Calculated properties

When the (010) surface of TiWB2 (space group Pmc21) (13.4 Å film) is calculated with DFT (PBEsol), the density of states within about 0.2 eV of the Fermi energy is 0.388 states/eV per atom.
We ran r2SCAN meta-GGA on Al$_3$AgTi$_2$ (space group Cmmm, #65) and found that its density of states within about 0.2 eV of the Fermi energy is 0.446 states/eV per atom.
We ran r2SCAN meta-GGA on Cu$_2$MnMgS$_4$(100) (space group I$\bar{4}$2m, #121) (film 10.6 angstroms in thickness) and found that its density of states within about 0.2 eV of the Fermi energy is 0.293 states/eV per atom, its spin polarization near E$_F$ is 99.14 % and its maximum atom-resolved spin moment is 4.061 μB.
When Ag$_3$Pd(100) (space group Pmmn, #59) (film 4.7 angstroms in thickness) is calculated with r2SCAN meta-GGA, the density of states within about 0.2 eV of the Fermi energy is 0.342 states/eV per atom.
When CuYP (space group I4$_1$md, #109) is calculated with mTASK, the density of states within about 0.2 eV of the Fermi energy is 0.334 states/eV per atom.
When Ru$_2$V$_5$ (space group C2/m, #12) is calculated with r2SCAN meta-GGA, the density of states within about 0.2 eV of the Fermi energy is 0.621 states/eV per atom.
When Ga$_3$IrLa(100) (space group I4mm, #107) (film 6.4 angstroms in thickness) is calculated with DFT (PBEsol) (remark: doubtful), the density of states within about 0.2 eV of the Fermi energy is 0.688 states/eV per atom.
We ran DFT-LDA on Al$_2$CuPd (space group Fm$\bar{3}$m, #225) and found that its density of states within about 0.2 eV of the Fermi energy is 0.207 states/eV per atom and its ⟨v$_F$⟩ is 11.92 10⁵ m/s.